Relaxed structures from a DFT study of an ordered monolayer of the phosphonic acid C6H7O3P (R-PO(OH)2 → RPO3H* + H*, R = phenyl, H* on a surface anion) on bare rutile GeO2(110)

They can include metastable forms, forms that only their symmetry keeps from distorting, and reference structures, such as a clean host or a free molecule. Many lattices were held, and may come from another functional. Learned potentials proposed many of the starting structures, and made any amorphous part.

A slab (18 C, 32 Ge, 21 H, 73 O and 3 P atoms), relaxed in rev-vdW-DF2 with the first 48 atoms held:
147
Lattice="1.0078 8.4022 0 -8.2938 1.6804 0 0 0 42" pbc="T T F"
O -4.149 0.84 1
O -1.823 2.521 1
O 0.502 4.201 1
O -5.466 7.562 1
Ge -2.986 1.681 2.066
Ge -0.66 3.361 2.066
Ge -6.629 6.722 2.066
Ge -4.303 8.402 2.066
O -6.456 1.584 2.163
O -4.131 3.264 2.163
O -7.81 3.457 2.162
O -1.805 4.944 2.163
O -5.484 5.137 2.162
O 0.52 6.625 2.163
O -3.159 6.818 2.162
O -0.833 8.498 2.162
Ge -0.002 0 2.459
Ge -5.97 3.361 2.459
Ge -3.645 5.041 2.459
Ge -1.319 6.722 2.459
O -1.823 2.52 3.44
O 0.502 4.2 3.44
O -5.466 7.561 3.44
O -3.141 9.242 3.44
O -0.002 0 4.256
O -5.971 3.361 4.256
O -3.645 5.041 4.256
O -1.32 6.722 4.256
Ge -1.824 2.52 5.282
Ge 0.501 4.2 5.282
Ge -5.467 7.561 5.282
Ge -3.141 9.242 5.282
O -2.272 0.692 5.391
O 0.053 2.372 5.391
O -3.701 2.668 5.39
O -1.375 4.349 5.39
O -5.915 5.733 5.391
O -3.59 7.413 5.391
O -7.344 7.71 5.39
O -5.018 9.39 5.39
Ge -7.133 2.52 5.512
Ge -4.808 4.201 5.512
Ge -2.482 5.881 5.512
Ge -0.157 7.562 5.512
O -5.971 3.36 6.677
O -3.645 5.041 6.677
O -1.32 6.721 6.677
O 1.006 8.402 6.677
O -4.151 0.848 7.307
O -1.838 2.526 7.302
O 0.491 4.22 7.296
O -5.477 7.576 7.303
Ge -2.994 1.685 8.54
Ge -0.671 3.363 8.507
O -7.845 3.505 8.543
O -5.524 5.185 8.55
Ge -6.63 6.729 8.523
O -3.195 6.863 8.546
Ge -4.305 8.408 8.526
Ge -0.001 0.014 8.627
O -6.43 1.549 8.583
O -4.109 3.229 8.588
Ge -5.979 3.369 8.636
O -1.784 4.911 8.587
Ge -3.657 5.048 8.622
O 0.543 6.595 8.609
Ge -1.332 6.73 8.614
O -0.863 8.544 8.575
O -1.81 2.516 9.779
O 0.498 4.18 9.757
O -5.447 7.558 9.781
O -3.145 9.226 9.787
O 0.009 0.08 10.529
O -6.01 3.4 10.521
O -3.704 5.085 10.502
O -1.39 6.77 10.514
O -3.726 2.67 11.628
O -7.368 7.756 11.555
O -2.271 0.711 11.734
Ge -4.162 0.864 11.73
Ge -1.861 2.57 11.715
Ge 0.459 4.25 11.657
O -1.401 4.379 11.671
O -5.975 5.766 11.737
Ge -2.551 5.89 11.741
Ge -5.496 7.59 11.717
Ge -0.162 7.589 11.668
Ge -7.121 2.584 11.816
Ge -4.829 4.212 11.788
O -3.614 7.459 11.821
O -5.022 9.405 11.795
O 0.01 2.434 11.859
O -5.967 3.395 13.006
O -3.661 5.064 12.954
O -1.306 6.703 12.989
O -7.29 10.023 12.978
H -0.779 5.984 13.458
O -2.063 2.651 13.647
O 0.355 4.645 13.634
O -5.668 7.521 13.644
O -3.963 0.906 13.717
H -0.559 0.308 13.779
H -6.113 4.42 14.06
H -3.353 5.052 14.282
P -6.609 6.569 14.422
P -2.71 1.515 14.469
H -3.566 8.116 14.743
O -1.622 0.474 14.811
O -6.026 5.169 14.791
H -5.116 2.955 15.195
O -3.06 5.099 15.338
H -6.238 9.289 15.412
H -1.027 7.711 15.473
O -3.757 7.592 15.588
O -1.332 6.825 15.984
C -6.903 7.323 16.014
C -3.38 2.018 16.056
C -4.609 2.681 16.119
P -2.826 6.431 16.062
C -6.646 8.682 16.224
H -7.575 5.464 16.89
C -7.386 6.527 17.062
H -1.795 1.072 17.187
C -2.741 1.613 17.239
C -5.181 2.968 17.356
H -6.115 3.534 17.396
C -6.912 9.247 17.472
H -7.733 1.908 17.632
C -3.219 6.229 17.791
H -4.452 8.003 17.902
H -2.059 4.413 17.972
C -7.623 7.093 18.312
C -3.348 1.853 18.472
C -4.564 2.538 18.532
C -2.643 5.169 18.502
C -4.001 7.181 18.459
C -7.401 8.457 18.514
H 0.307 4.791 19.133
H -2.869 1.501 19.39
H -5.028 2.745 19.5
H 0.685 7.224 19.49
C -4.193 7.073 19.837
C -2.828 5.077 19.88
H -2.379 4.248 20.433
H -4.811 7.812 20.353
C -3.6 6.029 20.55
H -3.744 5.953 21.63

A slab (18 C, 32 Ge, 21 H, 73 O and 3 P atoms), relaxed in rev-vdW-DF2 with the first 48 atoms held:
147
Lattice="4.6508 3.3609 0 -7.286 10.0826 0 0 0 42" pbc="T T F"
O 0.502 4.201 1
O 2.828 5.882 1
O -3.141 9.242 1
O -0.815 10.923 1
Ge -0.66 3.361 2.066
Ge 1.665 5.041 2.066
Ge -4.303 8.402 2.066
Ge -1.978 10.083 2.066
O 0.484 1.776 2.162
O 2.809 3.457 2.162
O -1.805 4.944 2.163
O 0.52 6.625 2.163
O -3.159 6.818 2.162
O -0.833 8.498 2.162
O -5.448 9.986 2.163
O -3.123 11.666 2.163
Ge 2.324 1.68 2.459
Ge 4.649 3.361 2.459
Ge -1.319 6.722 2.459
Ge 1.006 8.402 2.459
O 0.502 4.2 3.44
O 2.827 5.881 3.44
O -3.141 9.242 3.44
O -0.816 10.922 3.44
O 2.323 1.68 4.256
O 4.649 3.361 4.256
O -1.32 6.722 4.256
O 1.006 8.402 4.256
Ge 0.502 4.2 5.282
Ge 2.827 5.881 5.282
Ge -3.141 9.242 5.282
Ge -0.816 10.922 5.282
O 0.053 2.372 5.391
O 2.378 4.053 5.391
O -1.375 4.349 5.39
O 0.95 6.029 5.39
O -3.59 7.413 5.391
O -1.264 9.094 5.391
O -5.018 9.39 5.39
O -2.693 11.07 5.39
Ge 1.161 0.84 5.512
Ge 3.486 2.52 5.512
Ge -2.482 5.881 5.512
Ge -0.157 7.562 5.512
O 2.323 1.68 6.677
O 4.649 3.36 6.677
O -1.32 6.721 6.677
O 1.006 8.402 6.677
O 0.509 4.202 7.287
O 2.829 5.878 7.29
O -3.133 9.233 7.317
O -0.812 10.908 7.313
Ge -0.653 3.364 8.5
Ge 1.667 5.04 8.514
Ge -4.305 8.395 8.534
O -5.419 9.938 8.547
Ge -1.977 10.077 8.548
O 0.457 1.815 8.567
O 2.787 3.496 8.581
O -1.778 4.901 8.563
Ge -3.641 5.039 8.647
O 0.553 6.586 8.578
Ge -1.319 6.716 8.627
O -3.189 6.85 8.59
O -0.857 8.533 8.605
Ge -7.279 10.079 8.625
O -3.087 11.624 8.567
Ge -4.958 11.754 8.602
O -1.816 2.543 9.746
O 0.488 4.214 9.754
O -5.464 7.568 9.797
O -3.154 9.229 9.802
O -1.328 6.691 10.515
O -7.24 10.061 10.528
O -4.938 11.702 10.468
O -3.624 5.023 10.573
Ge -1.781 2.495 11.638
O 2.398 4.039 11.555
O 0.091 2.374 11.676
Ge 3.466 2.503 11.683
Ge 0.541 4.187 11.695
O 0.978 6.012 11.705
O -1.257 9.076 11.684
Ge -3.128 9.2 11.749
Ge -0.815 10.896 11.738
O -2.691 11.048 11.725
O -1.331 4.315 11.799
Ge -2.452 5.861 11.801
O -3.607 7.386 11.807
Ge -0.188 7.519 11.764
O -5 9.353 11.823
Ge -6.073 10.925 11.765
O 2.329 1.726 12.933
O 4.598 3.418 12.96
O -1.316 6.688 12.988
O 0.958 8.378 13.046
O 2.906 5.709 13.515
O 0.783 4.231 13.702
O -2.979 9.221 13.718
O -0.963 10.851 13.708
H 1.198 7.718 13.76
H -2.48 12.958 13.764
H -4.101 11.558 14.007
P 1.778 5.223 14.44
H -1.595 6.793 14.392
P -2.239 10.37 14.441
H -0.429 4.327 14.623
O -3.256 11.561 14.669
O 0.931 6.384 14.964
H -0.08 1.716 15.11
O -1.106 4.263 15.397
O -1.837 6.768 15.441
C 2.635 4.373 15.775
C -0.62 1.147 15.87
H -4.391 7.259 15.907
H 1.197 7.366 15.878
C -1.804 10.041 16.146
P -1.795 5.415 16.183
O -3.205 4.857 16.491
C -0.531 10.369 16.618
H 0.859 3.526 16.687
H -3.833 9.492 16.676
C 1.943 3.641 16.751
C 0.07 0.546 16.922
C -2.832 9.722 17.049
H -6.128 10.727 16.975
H -0.55 7.692 17.598
C 2.641 3.052 17.806
C -1.029 5.598 17.784
C 4.029 3.18 17.892
C -4.937 7.016 17.995
C -0.492 6.807 18.229
H -1.406 3.508 18.252
H -3.934 7.248 18.361
C -2.581 9.735 18.417
H 2.092 2.486 18.564
C -0.969 4.451 18.597
H -2.712 12.782 18.708
C -1.308 10.073 18.893
H -3.384 9.496 19.12
C 0.136 6.866 19.476
C -0.346 4.519 19.839
H 0.575 7.808 19.813
H -1.115 10.087 19.969
C 0.214 5.726 20.276
H -0.292 3.628 20.469
H 0.711 5.775 21.248

A slab (18 C, 32 Ge, 21 H, 73 O and 3 P atoms), relaxed in rev-vdW-DF2 with the first 48 atoms held:
147
Lattice="-9.6114 8.4022 0 -4.6508 -3.3609 0 0 0 42" pbc="T T F"
O -6.474 -0.84 1
O -4.149 0.84 1
O -10.117 4.201 1
O -7.792 5.882 1
Ge -5.311 0 2.066
Ge -2.986 1.681 2.066
Ge -11.28 3.361 2.066
Ge -8.954 5.041 2.066
O -4.167 -1.585 2.162
O -1.841 0.096 2.162
O -6.456 1.584 2.163
O -10.135 1.776 2.162
O -4.131 3.264 2.163
O -7.81 3.457 2.162
O -12.424 4.944 2.163
O -10.099 6.625 2.163
Ge -2.327 -1.681 2.459
Ge -0.002 0 2.459
Ge -8.296 1.68 2.459
Ge -5.97 3.361 2.459
O -6.474 -0.841 3.44
O -4.149 0.84 3.44
O -10.117 4.2 3.44
O -7.792 5.881 3.44
O -2.328 -1.681 4.256
O -0.002 0 4.256
O -8.296 1.68 4.256
O -5.971 3.361 4.256
Ge -6.475 -0.841 5.282
Ge -4.149 0.84 5.282
Ge -10.118 4.201 5.282
Ge -7.792 5.881 5.282
O -4.598 -0.989 5.391
O -2.272 0.692 5.391
O -6.026 0.988 5.39
O -10.566 2.372 5.391
O -3.701 2.668 5.39
O -8.241 4.053 5.391
O -11.995 4.349 5.39
O -9.669 6.029 5.39
Ge -3.49 -2.521 5.512
Ge -1.165 -0.841 5.512
Ge -7.133 2.52 5.512
Ge -4.808 4.201 5.512
O -2.328 -1.681 6.677
O -0.002 -0.001 6.677
O -8.296 1.68 6.677
O -5.971 3.36 6.677
O -6.485 -0.833 7.296
O -4.157 0.854 7.297
O -10.127 4.207 7.315
O -7.801 5.899 7.314
Ge -5.317 0.001 8.511
Ge -2.988 1.685 8.526
Ge -11.288 3.366 8.548
O -7.843 3.505 8.542
Ge -8.958 5.049 8.533
Ge -2.335 -1.671 8.644
O -4.196 -1.539 8.556
Ge -0.009 0.007 8.622
O -1.88 0.14 8.557
O -6.432 1.55 8.576
Ge -8.3 1.693 8.605
O -10.17 1.821 8.567
O -4.109 3.233 8.596
Ge -5.981 3.367 8.61
O -12.397 4.913 8.602
O -10.081 6.591 8.597
O -6.456 -0.846 9.768
O -4.155 0.823 9.76
O -10.099 4.198 9.792
O -7.796 5.863 9.802
O -4.686 -3.325 10.496
O -8.316 1.758 10.494
O -6.03 3.399 10.511
O -2.359 -1.633 10.564
O -3.718 2.699 11.545
O -12.011 4.372 11.637
Ge -6.507 -0.808 11.716
O -2.303 0.719 11.721
Ge -9.452 0.851 11.659
Ge -4.182 0.878 11.673
O -6.059 1.016 11.696
O -10.571 2.396 11.736
Ge -10.146 4.233 11.717
Ge -3.542 -2.51 11.757
O -4.634 -0.938 11.805
Ge -1.161 -0.785 11.784
Ge -7.164 2.553 11.765
Ge -7.816 5.921 11.768
O -9.683 6.04 11.765
O -8.271 4.086 11.858
O -4.657 -3.333 12.961
O -2.336 -1.684 13.049
O -8.283 1.619 12.951
O -5.907 3.341 12.958
O -4.175 1.052 13.554
H -11.449 6.04 13.58
O -6.736 -0.78 13.664
H -6.016 3.985 13.747
O -10.386 4.306 13.708
O -7.713 6.016 13.701
H -8.926 1.921 13.763
P -11.051 3.084 14.435
H -14.032 5.08 14.449
P -3.056 1.614 14.451
O -10.075 1.894 14.552
H -5.379 -0.866 14.677
O -2.105 0.574 15.047
H -5.856 1.808 15.178
O -13.736 5.115 15.446
O -4.787 -0.758 15.479
H -2.355 -0.347 15.629
C -3.888 2.459 15.795
C -5.278 2.332 15.942
C -11.408 3.466 16.145
P -3.99 -1.921 16.176
O -2.559 -1.431 16.295
H -7.979 5.051 16.34
H -10.212 5.262 16.25
H -6.705 -0.166 16.691
C -7.789 -0.252 16.788
C -10.788 4.526 16.811
C -7.517 5.892 16.863
C -5.909 2.856 17.07
H -6.992 2.755 17.176
H -10.382 7.662 17.578
C -4.682 -2.088 17.818
C -8.428 0.27 17.912
C -5.161 3.506 18.054
C -0.681 0.113 18.25
C -10.957 4.664 18.192
C -7.665 6.028 18.24
H -4.081 -0.065 18.329
C -4.591 -0.972 18.668
H -7.837 0.769 18.684
H -10.508 5.517 18.705
H -8.25 5.291 18.796
C -11.714 3.738 18.907
H -5.659 3.924 18.932
C -1.241 0.069 19.529
C -5.155 -1.022 19.941
H -1.761 -0.833 19.862
H -11.847 3.856 19.986
C -5.805 -2.183 20.373
H -5.088 -0.151 20.598
H -1.598 1.141 21.371

A slab (12 C, 24 Ge, 14 H, 54 O and 2 P atoms), relaxed in rev-vdW-DF2 with the first 36 atoms held:
106
Lattice="-8.2938 1.6804 0 1.3176 -6.7217 0 0 0 42" pbc="T T F"
O -0.506 -4.201 1
O -6.474 -0.84 1
O -4.149 0.84 1
Ge -1.668 -5.041 2.066
Ge 0.657 -3.361 2.066
Ge -5.311 0 2.066
O -5.138 -5.138 2.163
O -2.813 -3.458 2.163
O -6.492 -3.265 2.162
O -0.488 -1.777 2.163
O -4.167 -1.585 2.162
O -1.841 0.096 2.162
Ge -4.652 -3.361 2.459
Ge -2.327 -1.681 2.459
Ge -0.002 0 2.459
O -0.506 -4.202 3.44
O -6.474 -0.841 3.44
O -4.149 0.84 3.44
O -4.653 -3.361 4.256
O -2.328 -1.681 4.256
O -0.002 0 4.256
Ge -0.506 -4.202 5.282
Ge -6.475 -0.841 5.282
Ge -4.149 0.84 5.282
O -0.955 -6.03 5.391
O -2.383 -4.053 5.39
O -6.923 -2.669 5.391
O -0.058 -2.373 5.39
O -4.598 -0.989 5.391
O -6.026 0.988 5.39
Ge -5.816 -4.201 5.512
Ge -3.49 -2.521 5.512
Ge -1.165 -0.841 5.512
O -4.653 -3.361 6.677
O -2.328 -1.681 6.677
O -0.002 -0.001 6.677
O -0.496 -4.213 7.307
O -6.468 -0.851 7.301
O -4.144 0.833 7.304
Ge -1.663 -5.045 8.528
Ge 0.659 -3.366 8.531
Ge -5.308 -0.007 8.525
O -5.107 -5.181 8.575
O -2.781 -3.505 8.552
Ge -4.643 -3.366 8.626
O -6.515 -3.233 8.603
O -0.453 -1.823 8.551
Ge -2.321 -1.691 8.624
O -4.191 -1.55 8.584
Ge -0.001 -0.01 8.619
O -1.867 0.13 8.583
O -2.828 -5.873 9.778
O -0.519 -4.192 9.788
O -6.482 -0.835 9.771
O -4.596 -3.392 10.53
O -2.284 -1.738 10.503
O -0.006 -0.042 10.518
O -4.574 -1.027 11.624
O -0.939 -6.041 11.724
Ge -5.81 -4.212 11.682
Ge -0.479 -4.227 11.732
O -6.905 -2.687 11.655
Ge -6.443 -0.881 11.705
Ge -4.124 0.791 11.7
O -6.012 0.961 11.713
O -2.359 -4.103 11.833
Ge -3.434 -2.532 11.79
O -0.017 -2.405 11.785
Ge -1.17 -0.884 11.768
O -6.972 -5 12.967
O -4.703 -3.354 12.983
O -2.323 -1.662 12.973
O -6.289 -0.916 13.641
O -0.305 -4.305 13.663
O -4.247 0.651 13.662
H -4.573 -3.982 13.771
H -7.736 1.379 13.763
H -1.581 -1.801 14.26
P -5.57 0.201 14.434
H -2.507 -4.912 14.547
O -5.122 -5.292 14.69
P -0.822 -3.645 14.936
O -0.874 -2.083 14.979
O -2.311 -4.107 15.158
H -4.35 -2.359 15.248
H 0.616 -6.082 15.42
C -4.945 -0.417 15.998
C -4.337 -1.676 16.098
C 0.721 -5.45 16.303
C 0.166 -4.164 16.318
H -4.068 -5.278 17.002
C -4.919 0.461 17.094
H -3.217 -3.025 17.344
C -3.7 -2.047 17.282
C -6.878 -4.232 17.418
H -7.745 1.496 17.391
C 0.298 -3.346 17.45
H -0.144 -2.347 17.452
C -4.275 0.086 18.272
C -3.661 -1.165 18.364
C -6.739 -3.418 18.544
C -7.296 -2.136 18.56
H -4.242 0.779 19.117
H -3.146 -1.454 19.284
H -6.182 -3.778 19.412
H -7.174 -1.496 19.436

A slab (12 C, 24 Ge, 14 H, 54 O and 2 P atoms), relaxed in rev-vdW-DF2 with the first 36 atoms held:
106
Lattice="6.9763 5.0413 0 -3.643 5.0413 0 0 0 42" pbc="T T F"
O 0.502 4.201 1
O 2.828 5.882 1
O 5.153 7.562 1
Ge -0.66 3.361 2.066
Ge 1.665 5.041 2.066
Ge 3.99 6.722 2.066
O 0.484 1.776 2.162
O 2.809 3.457 2.162
O -1.805 4.944 2.163
O 5.135 5.137 2.162
O 0.52 6.625 2.163
O 2.846 8.305 2.163
Ge 2.324 1.68 2.459
Ge 4.649 3.361 2.459
Ge 6.975 5.041 2.459
O 0.502 4.2 3.44
O 2.827 5.881 3.44
O 5.153 7.561 3.44
O 2.323 1.68 4.256
O 4.649 3.361 4.256
O 6.974 5.041 4.256
Ge 0.502 4.2 5.282
Ge 2.827 5.881 5.282
Ge 5.152 7.561 5.282
O 0.053 2.372 5.391
O 2.378 4.053 5.391
O -1.375 4.349 5.39
O 4.704 5.733 5.391
O 0.95 6.029 5.39
O 3.276 7.71 5.39
Ge 1.161 0.84 5.512
Ge 3.486 2.52 5.512
Ge 5.811 4.201 5.512
O 2.323 1.68 6.677
O 4.649 3.36 6.677
O 6.974 5.041 6.677
O 0.5 4.201 7.304
O 2.827 5.883 7.308
O 5.15 7.562 7.304
Ge -0.664 3.36 8.523
Ge 1.668 5.045 8.529
Ge 3.985 6.719 8.539
Ge 2.328 1.685 8.621
O 0.457 1.816 8.587
Ge 4.646 3.36 8.621
O 2.779 3.498 8.562
O -1.778 4.909 8.588
Ge 6.968 5.038 8.611
O 5.102 5.177 8.565
O 0.548 6.585 8.565
O 2.871 8.264 8.567
O 0.512 4.204 9.773
O 2.819 5.881 9.8
O 5.148 7.557 9.774
O 2.354 1.705 10.525
O 4.636 3.363 10.501
O 6.949 5.027 10.504
O -1.372 4.347 11.623
O 0.055 2.366 11.691
Ge 0.491 4.202 11.688
Ge 5.775 4.207 11.749
O 4.696 5.766 11.74
Ge -2.471 5.868 11.664
Ge 5.137 7.578 11.715
Ge 3.506 2.559 11.799
O 2.353 4.067 11.772
Ge 2.824 5.889 11.767
O 0.946 6.022 11.798
O 3.272 7.713 11.754
O -3.581 5.011 12.941
O 4.634 3.43 12.959
O -1.305 6.643 12.968
O -1.765 2.628 13.657
O 0.333 4.103 13.664
O 2.902 5.827 13.722
H -0.038 0.599 13.753
H 1.81 1.901 13.784
H 1.714 8.345 14.203
P -0.468 2.97 14.435
H 0.507 5.368 14.532
O 0.429 1.751 14.659
P 2.301 6.502 14.955
O 2.362 8.059 14.981
O 0.772 6.171 15.105
H 4.753 5.016 15.334
H -2.713 4.567 15.524
C -0.831 3.651 16.051
C -1.961 4.436 16.299
C 4.344 5.235 16.319
C 3.158 5.963 16.418
H 1.019 2.856 16.851
C 0.133 3.462 17.056
H 2.248 9.233 17.389
C 4.982 4.787 17.476
C -2.117 5.044 17.546
H 0.654 0.632 17.732
C 2.612 6.265 17.676
H 1.668 6.812 17.747
C -0.041 4.056 18.304
C -1.163 4.854 18.547
C 4.451 5.1 18.729
C 3.271 5.844 18.829
H 0.71 3.909 19.083
H -1.294 5.331 19.521
H 4.959 4.759 19.635
H 2.855 6.083 19.811

A slab (12 C, 24 Ge, 14 H, 54 O and 2 P atoms), relaxed in rev-vdW-DF2 with the first 36 atoms held:
106
Lattice="-8.2938 1.6804 0 1.3176 -6.7217 0 0 0 42" pbc="T T F"
O -0.506 -4.201 1
O -6.474 -0.84 1
O -4.149 0.84 1
Ge -1.668 -5.041 2.066
Ge 0.657 -3.361 2.066
Ge -5.311 0 2.066
O -5.138 -5.138 2.163
O -2.813 -3.458 2.163
O -6.492 -3.265 2.162
O -0.488 -1.777 2.163
O -4.167 -1.585 2.162
O -1.841 0.096 2.162
Ge -4.652 -3.361 2.459
Ge -2.327 -1.681 2.459
Ge -0.002 0 2.459
O -0.506 -4.202 3.44
O -6.474 -0.841 3.44
O -4.149 0.84 3.44
O -4.653 -3.361 4.256
O -2.328 -1.681 4.256
O -0.002 0 4.256
Ge -0.506 -4.202 5.282
Ge -6.475 -0.841 5.282
Ge -4.149 0.84 5.282
O -0.955 -6.03 5.391
O -2.383 -4.053 5.39
O -6.923 -2.669 5.391
O -0.058 -2.373 5.39
O -4.598 -0.989 5.391
O -6.026 0.988 5.39
Ge -5.816 -4.201 5.512
Ge -3.49 -2.521 5.512
Ge -1.165 -0.841 5.512
O -4.653 -3.361 6.677
O -2.328 -1.681 6.677
O -0.002 -0.001 6.677
O -0.497 -4.22 7.307
O -6.463 -0.858 7.298
O -4.138 0.83 7.303
Ge -1.663 -5.047 8.536
O -2.779 -3.505 8.547
Ge 0.655 -3.372 8.519
O -0.45 -1.827 8.537
Ge -5.302 -0.007 8.513
O -5.107 -5.188 8.563
Ge -4.642 -3.374 8.625
O -6.514 -3.236 8.605
Ge -2.316 -1.692 8.627
O -4.19 -1.553 8.596
Ge 0 -0.014 8.623
O -1.867 0.129 8.587
O -2.835 -5.864 9.778
O -0.519 -4.189 9.794
O -6.488 -0.833 9.756
O -4.589 -3.424 10.527
O -2.252 -1.743 10.505
O 0.005 -0.059 10.517
O -6.904 -2.707 11.645
O -4.561 -1.019 11.571
Ge -6.437 -0.9 11.648
O -0.944 -6.042 11.734
Ge -5.805 -4.24 11.703
Ge -0.482 -4.233 11.748
Ge -4.129 0.794 11.711
O -6.014 0.939 11.739
O -2.369 -4.105 11.844
Ge -3.422 -2.525 11.756
O 0.002 -2.418 11.819
Ge -1.146 -0.872 11.805
O -6.928 -5.025 12.987
O -4.665 -3.336 12.998
O -2.328 -1.66 12.97
H -5.21 -2.619 13.447
O -6.137 -1.141 13.619
O -0.337 -4.324 13.677
O -4.317 0.649 13.682
H -7.575 1.314 13.84
H -1.602 -1.828 14.276
P -5.585 0.062 14.45
H -2.606 -4.907 14.551
O -6.658 1.1 14.732
P -0.868 -3.684 14.958
O -0.92 -2.125 15.007
O -2.346 -4.152 15.2
H -4.211 -2.45 15.336
H 0.592 -6.118 15.42
C -4.902 -0.494 16.014
C -4.249 -1.726 16.152
C 0.707 -5.483 16.3
C 0.145 -4.2 16.326
H -4.1 -5.347 16.972
C -4.916 0.412 17.088
C -6.867 -4.26 17.403
H -3.102 -3.005 17.445
C -3.613 -2.044 17.353
H -7.731 1.47 17.366
C 0.298 -3.378 17.453
H -0.145 -2.38 17.46
C -4.267 0.092 18.28
C -3.612 -1.135 18.412
C -6.708 -3.442 18.524
C -7.271 -2.163 18.549
H -4.265 0.809 19.105
H -3.097 -1.381 19.344
H -6.132 -3.798 19.382
H -7.133 -1.52 19.421

A slab (12 C, 24 Ge, 14 H, 54 O and 2 P atoms), relaxed in rev-vdW-DF2 with the first 36 atoms held:
106
Lattice="6.9763 5.0413 0 -3.643 5.0413 0 0 0 42" pbc="T T F"
O 0.502 4.201 1
O 2.828 5.882 1
O 5.153 7.562 1
Ge -0.66 3.361 2.066
Ge 1.665 5.041 2.066
Ge 3.99 6.722 2.066
O 0.484 1.776 2.162
O 2.809 3.457 2.162
O -1.805 4.944 2.163
O 5.135 5.137 2.162
O 0.52 6.625 2.163
O 2.846 8.305 2.163
Ge 2.324 1.68 2.459
Ge 4.649 3.361 2.459
Ge 6.975 5.041 2.459
O 0.502 4.2 3.44
O 2.827 5.881 3.44
O 5.153 7.561 3.44
O 2.323 1.68 4.256
O 4.649 3.361 4.256
O 6.974 5.041 4.256
Ge 0.502 4.2 5.282
Ge 2.827 5.881 5.282
Ge 5.152 7.561 5.282
O 0.053 2.372 5.391
O 2.378 4.053 5.391
O -1.375 4.349 5.39
O 4.704 5.733 5.391
O 0.95 6.029 5.39
O 3.276 7.71 5.39
Ge 1.161 0.84 5.512
Ge 3.486 2.52 5.512
Ge 5.811 4.201 5.512
O 2.323 1.68 6.677
O 4.649 3.36 6.677
O 6.974 5.041 6.677
O 0.502 4.202 7.305
O 2.826 5.88 7.301
O 5.151 7.56 7.301
Ge -0.658 3.364 8.523
Ge 1.661 5.039 8.534
Ge 3.987 6.72 8.521
Ge 0.003 0.004 8.623
Ge 2.321 1.679 8.624
O 0.453 1.818 8.564
Ge 4.643 3.357 8.615
O 2.777 3.496 8.567
O -1.777 4.904 8.562
O 5.108 5.176 8.588
O 0.546 6.583 8.566
O 2.872 8.269 8.588
O -1.82 2.53 9.767
O 0.497 4.195 9.793
O 2.819 5.881 9.77
O 0.031 0.024 10.526
O 4.625 3.342 10.51
O -1.323 6.711 10.505
O 4.7 5.737 11.618
O 2.38 4.054 11.748
Ge 0.506 4.196 11.746
Ge 5.801 4.22 11.661
Ge 2.833 5.865 11.71
O 0.973 6.015 11.734
Ge 5.15 7.553 11.679
O 3.269 7.716 11.69
O 0.041 2.371 11.781
O -1.374 4.324 11.764
Ge -2.439 5.895 11.807
Ge -0.171 7.525 11.761
O 4.641 3.432 12.951
O 6.9 5.078 12.974
O -1.277 6.71 12.98
O 2.946 5.91 13.647
O 0.459 4.287 13.681
O 5.022 7.423 13.65
H 1.557 8.151 13.746
H 3.373 9.506 13.782
H 2.524 2.441 14.319
P 3.7 7.017 14.43
H -0.706 2.159 14.508
O 2.848 8.26 14.68
P 0.89 3.558 14.948
O 0.127 2.191 15.102
O 2.396 3.158 15.053
H 4.46 4.351 15.365
H -1.399 5.186 15.473
C 4.251 6.392 16.015
C 4.609 5.052 16.181
C 0.508 4.608 16.337
C -0.737 5.258 16.341
H 4.131 8.348 16.94
C 4.411 7.301 17.074
H 1.546 1.465 17.449
H 2.334 4.214 17.431
C 5.123 4.613 17.401
C 1.367 4.718 17.439
C -1.124 6.009 17.45
H 1.746 8.601 17.523
C 4.937 6.862 18.288
C 0.981 5.491 18.536
C 5.293 5.518 18.452
C -0.263 6.129 18.544
H 5.076 7.572 19.107
H 5.707 5.176 19.404
H 1.659 5.594 19.387
H -0.562 6.73 19.407

A slab (6 C, 16 Ge, 7 H, 35 O and 1 P atoms), relaxed in rev-vdW-DF2 with the first 24 atoms held:
65
Lattice="-5.9684 3.3609 0 -4.6508 -3.3609 0 0 0 42" pbc="T T F"
O -6.474 -0.84 1
O -4.149 0.84 1
Ge -5.311 0 2.066
Ge -2.986 1.681 2.066
O -4.167 -1.585 2.162
O -8.781 -0.097 2.163
O -1.841 0.096 2.162
O -6.456 1.584 2.163
Ge -2.327 -1.681 2.459
Ge -0.002 0 2.459
O -6.474 -0.841 3.44
O -4.149 0.84 3.44
O -2.328 -1.681 4.256
O -0.002 0 4.256
Ge -6.475 -0.841 5.282
Ge -4.149 0.84 5.282
O -4.598 -0.989 5.391
O -8.351 -0.693 5.39
O -2.272 0.692 5.391
O -6.026 0.988 5.39
Ge -3.49 -2.521 5.512
Ge -1.165 -0.841 5.512
O -2.328 -1.681 6.677
O -0.002 -0.001 6.677
O -6.467 -0.85 7.304
O -4.136 0.82 7.298
Ge -5.303 -0.006 8.525
Ge -2.985 1.67 8.516
O -4.194 -1.555 8.591
O -8.75 -0.147 8.551
O -1.86 0.128 8.598
O -6.417 1.535 8.555
Ge -8.289 1.668 8.613
Ge -5.96 3.347 8.639
O -6.489 -0.837 9.77
O -4.15 0.855 9.776
O -8.256 1.621 10.487
O -5.925 3.308 10.553
O -4.564 -1.015 11.603
Ge -6.448 -0.88 11.667
O -2.267 0.672 11.711
Ge -4.132 0.803 11.727
O -6.009 0.952 11.745
Ge -7.143 2.482 11.738
O -8.322 -0.742 11.824
Ge -9.395 0.83 11.78
O -4.657 -3.339 13.032
O -8.26 1.68 12.972
H -5.178 -2.628 13.502
O -6.176 -1.048 13.619
O -4.272 0.71 13.678
H -7.325 1.268 14.16
P -5.474 0.093 14.429
O -6.583 1.11 14.868
H -2.778 -0.419 15.345
C -4.844 -0.64 15.928
C -3.464 -0.81 16.099
H -6.821 -1.023 16.733
C -5.745 -1.149 16.878
C -2.984 -1.491 17.219
H -7.876 1.728 17.339
C -5.258 -1.826 17.994
C -3.88 -1.999 18.162
H -5.955 -2.228 18.732
H -9.472 0.824 19.036
